Calculated properties

At the MVS level, Au1 Co2 Sn1 [P4/mmm, No. 123] ((100) in-plane biaxial strain of +2%, no out-of-plane cell relaxation) shows a magnetic moment per atom of 0.70 Bohr magnetons per atom.
At the r2SCAN level, Al2 Au2 Ba1 [I4/mmm, No. 139] (pressurized to 0.5 GPa) shows a reflectivity R(λ = 589 nm) of 66.96 %, a real refractive index (589 nm) of 1.597, an Im(ñ) at 589 nm of 3.549, a real refractive index (193 nm) of 1.159 and an Im(ñ) at 193 nm of 1.766.
At the PET-MAD-S 1.6 (machine-learned potential) level, ordered Si0.5Ge0.125Sn0.375 [P3m1, No. 156] (+0.8% biaxial strain parallel to (0001)) shows a cell volume per atom of 26.2 Å³ per atom.
According to HSE06, YRh2P2 [P4/nmm] (remark: doubtful: it includes the strain energy of another functional's geometry) has an E_f of -1.33 eV atom⁻¹.
According to PBEsol, Pb3Se4 [Pbam] has an E_f of -0.32 eV atom⁻¹.
According to HSE06, Al2 O1 Ti6 [Fm-3m, No. 225] has a cell volume per atom of 14.8 Å³ per atom.
At the PBEsol level, HfWCSi [R3m] shows a cell volume per atom of 14.0 Å³ per atom.
According to rVV10, C4H10F4GeS2 [P2_1/c, No. 14] (pressurized to 1.5 GPa) has a calculated Eg (direct) of 4.052 eV.
According to r2SCAN, Mn2CoInN [P4/mmm] (+2% biaxial strain in the (001) plane, other dimensions held) has a magnetic moment per atom of 1.45 Bohr magnetons per atom.
According to PBEsol, Ga3 Ni1 Sr1 [I4mm, No. 107] has a cell volume per atom of 18.8 Å³ per atom.
At the HISS level, Ge2 Ni2 Pd1 Ti1 [P4mm, No. 99] shows a DOS within ~0.2 eV of EF of 0.245 states/eV per atom, a spin polarization P close to the Fermi level of 32.37 % and a largest on-site spin moment of 1.063 μ_B.
At the r2SCAN level, C3 Lu1 N6 Sc1 [Cm, No. 8] shows a cell volume per atom of 11.5 Å³ per atom.